We ran PET-OMAD-S (machine-learned potential) on rhombohedral GaIn4P3Sb2 (R3m, rhombohedral) (+0.8% (11-20) biaxial strain) (remark: without LO-TO splitting) and found that its ω_max(Γ) is 309 cm-1.
We ran DFT-HSE06 on BaY2ZnSe5 (I4/mcm) (on the lattice of BaLa2ZnSe5) and found that its calculated smallest valence-to-conduction band gap at the same k-point is 1.560 eV.
We ran GW (G₀W₀@HSE06) on tetragonal In2CdSiN4 (I-42m, tetragonal) (at 5 gigapascals) and found that its calculated bandgap energy is 1.95 eV.
When tetragonal intermetallic YCuAu2 (P4/mmm, tetragonal) is calculated with DFT-HSE06, the softest optical mode frequency at q = 0 (negative if unstable) is 23.14 cm-1.
When orthorhombic mercury zinc telluride (HgZn2Te3) (Imm2, orthorhombic) is calculated with DFT (LDA) (remark: without LO-TO splitting), the ω_max(Γ) is 194 cm-1.
When RbK2NaCl4 (P2/m) is calculated with DFT (LDA), the hole eff. mass (directional harmonic avg.) is 1.290 m_e.
We ran r²SCAN+D3(BJ)-ATM on tetragonal intermetallic AuPd (I41/amd, tetragonal) and found that its avg. Fermi velocity v_F is 3.821 10⁵ m/s.
We ran DFT-r2SCAN on cubic intermetallic TaNi4Ga (F-43m, cubic) and found that its formation enthalpy is -0.23 eV/atom.
We ran DFT-HSE06 on K2NiF4-type Ca2SiO4 (I4/mmm, tetragonal) (+1% (100) biaxial strain) and found that its softest optical mode frequency at q = 0 (negative if unstable) is 192.2 cm-1.
When Cd3Zn4Se7 (R3m) is calculated with DFT-HSE06, the softest optical mode frequency at q = 0 (negative if unstable) is 22.63 cm-1.
We ran DFT-PBEsol on CdCN2 (R-3m) (+1.5% uniaxial strain along [1-100]) (remark: doubtful) and found that its lattice thermal conductivity at 300 K, averaged over x, y and z is 5.793 W/(m K), its κ_L along the c axis at 300 K is 6.930 W/(m K) and its lattice thermal conductivity (κ_xx + κ_yy + κ_zz)/3 at 300 K with one isotope per element is 5.834 W/(m K).
We ran DFT-r2SCAN on cubic intermetallic TiRhCo4 (F-43m, cubic) (remark: doubtful) and found that its magnetization M is 1.13 μ_B/atom.
When orthorhombic tungsten molybdenum nitride (WMo3N4) (Cmm2, orthorhombic) is calculated with DFT-r2SCAN, the atomic volume is 10.1 Å³ per atom.
When monoclinic intermetallic Ca2AuGa3 (Cm, monoclinic) (-2.4% strain applied along the [001] axis) is calculated with SG4, the atomic volume is 20.4 Å³ per atom.
We ran PET-MAD-S 1.6 (machine-learned potential) on trigonal InRaO6I (P312, trigonal) and found that its atomic volume is 16.6 Å³ per atom.
When orthorhombic Ca3SeC3 (Cmmm, orthorhombic) is calculated with DFT-r2SCAN, the hole eff. mass (directional harmonic avg.) is 0.889 m_e.
We ran DFT-r2SCAN on Al4SbAs3 (P21) and found that its softest optical mode frequency at q = 0 (negative if unstable) is 81.67 cm-1.
When rhombohedral WSTe (R3m, rhombohedral) (-1% (0001) biaxial strain) is calculated with r²SCAN+D3(BJ), the atomic volume is 21.1 Å³ per atom.
We ran DFT-PBEsol on rhombohedral AlTiBiLaO6 (R3, rhombohedral) and found that its formation enthalpy is -2.72 eV/atom.
We ran HISS on rhombohedral indium gallium aluminum antimonide (InGa3AlSb5) (R3m, rhombohedral) (+2% (0001) biaxial strain, out-of-plane dimension fixed) and found that its calculated smallest valence-to-conduction band gap at the same k-point is 0.644 eV, its E(ε) − E(0) is 10.08 meV per atom and its average in-plane normal stress (+ tensile, − compressive) is 2.614 GPa.
When cubic calcium scandium gold oxide (Ca2ScAuO6) (Fm-3m, cubic) is calculated with DFT-HSE06 (remark: without LO-TO splitting), the ω_max(Γ) is 859 cm-1.
When tetragonal chromium copper scandium nitride (CrCu2ScN) (P4/mmm, tetragonal) is calculated with DFT-HSE06 (remark: doubtful), the formation enthalpy is 0.13 eV/atom.
We ran PET-OMat-S (machine-learned potential) on MgBi2O6 (P42/mnm) (-0.5% biaxial strain in the (001) plane) and found that its E(ε) − E(0) is 0.381 meV per atom and its average in-plane normal stress (+ tensile, − compressive) is -0.922 GPa.
When MoSn3S6Se2 (C2/m) is calculated with AM05 (remark: doubtful: it includes the strain energy of another functional's geometry), the formation enthalpy is -0.33 eV/atom.
When hexagonal sodium silver fluoride (NaAgF2) (P63/mmc, hexagonal) is calculated with r²SCAN+D4, the static dielectric constant ε_0 is 7.2.
When double perovskite TaAlSr2O6 (-1.2% strain applied along the [001] axis) is calculated with ωB97X, the atomic volume is 11.9 Å³ per atom.
When rhombohedral gallium sulfide (Ga2S3) (R-3c, rhombohedral) (fixed Sc2S3 cell) is calculated with AM05, the mean density of states in a window of roughly ±0.2 eV centred on E_F is 0.132 states/eV per atom.
When hexagonal CdSrOTe (P63mc, hexagonal) is calculated with DFT-HSE06, the elastic constant C13 is 29.42 GPa, the elastic constant C33 is 63.57 GPa, the elastic constant C44 is 20.48 GPa, the ν (Hill average) is 0.301, the longitudinal wave velocity of the polycrystalline aggregate is 3.659 km/s and the polycrystalline transverse sound velocity is 1.953 km/s.
When tetragonal MnK2F2Cl4 (I4/mmm, tetragonal) is calculated with DFT-HSE06, the formation enthalpy is -1.91 eV/atom.
When cubic AlB3N4 (P-43m, cubic) (at 8 gigapascals) is calculated with HSE06+BSE, the BSE refractive index at 589 nm is 2.140.
When hexagonal potassium lithium selenide (KLiSe) (P-6m2, hexagonal) is calculated with PET-MAD-S 1.6+D3(BJ) (machine-learned potential) (remark: without LO-TO splitting), the ω_max(Γ) is 379 cm-1.
We ran DFT-HSE06 on monoclinic potassium lanthanum niobium oxide (KLa2NbO6) (C2/m, monoclinic) (-1% (001) biaxial strain) and found that its softest optical mode frequency at q = 0 (negative if unstable) is 95.43 cm-1.